DFT results

* Gd2SnO2Cl4 (P-3m1): r2SCAN+rVV10 magnetic moment 0.0 μB/atom
* dyscrasite (Ag$_{3}$Sb) (Pmm2): r2SCAN magnetic moment 0.0 μB/atom
* SrCa$_{2}$MgSn$_{2}$ (Pmm2): r2SCAN magnetic moment 0.0 μB/atom
* Li$_{2}$CuH$_{2}$ (I4/mmm): r2SCAN magnetic moment 0.0 μB/atom